{"formula": "orthorhombic Li2La2SnSi2", "sg": "#36", "xc": "PET-OMat-S (machine-learned potential)", "lowest optical phonon frequency at Γ (imaginary shown as negative) [cm⁻¹]": 54.98}
{"formula": "tetragonal ordered GeSe0.5Te0.5", "sg": "#123", "case": "P = 2 GPa", "xc": "PET-MAD-S 1.6 (machine-learned potential)", "lowest optical phonon frequency at Γ (imaginary shown as negative) [cm⁻¹]": -122.0}
{"formula": "rhombohedral ScCdInO4", "sg": "#160", "xc": "SevenNet-l3i5+D3(BJ) (machine-learned potential)", "lowest optical phonon frequency at Γ (imaginary shown as negative) [cm⁻¹]": 56.24}
{"formula": "tetragonal Sr2NbZrO6", "sg": "#123", "xc": "SevenNet-l3i5 (machine-learned potential)", "lowest optical phonon frequency at Γ (imaginary shown as negative) [cm⁻¹]": -36.36}